Computed values

* FeS in P-6m2, P = 12 GPa: GGA-PBEsol (remark: not the ground state) change in volume -7.891 %
* CB4Cl6O in R3m, P = 1.5 GPa: HSE06+D3 change in volume -13.60 %
* CO2 in P42/mnm, P = 6 GPa: HSE06+D3 change in volume -26.43 %
* C4F6 in R-3m, P = 4.5 GPa: HSE06+D3 change in volume -20.77 %
* In5N2P2Sb in R3m, at 3 GPa: r²SCAN change in volume -3.736 %
* Ga3BN2P2 in P3m1, P = 3 GPa: r²SCAN change in volume -2.383 %
* Ba2SrLu4O9 in R32, P = 10 GPa: r²SCAN change in volume -6.962 %
* IrCo8 in I4/mmm, at 12 GPa: GGA-PBEsol change in volume -4.288 %
* L10 FeNi in P4/mmm, P = 8 GPa: GGA-PBEsol change in volume -3.489 %
* PbGe14Si in P3m1, P = 2 GPa: r²SCAN change in volume -2.748 %
* TiNbPd8 in P4/m, at 4 GPa: r²SCAN change in volume -1.938 %
* Ba2Au6SiGe in P4mm, P = 6 GPa: r²SCAN change in volume -6.947 %
* Bi2RuTiO6 in R-3m, P = 4.5 GPa: r²SCAN change in volume -3.443 %
* ilmenite CdTiO3 in R-3, P = 4 GPa: r²SCAN change in volume -2.238 %
* BaYPdNiO5 in P4mm, P = 5 GPa: r²SCAN change in volume -3.568 %
* MoZrTi2O8 in P422, P = 3 GPa: r²SCAN change in volume -1.242 %